Computed values

crystal  symmetry  functional  calculated smallest direct gap [eV]  calculated SOC-corrected band gap [eV]
Rb2GdThO3N  Pm  hybrid DFT (HSE06)  3.07  2.84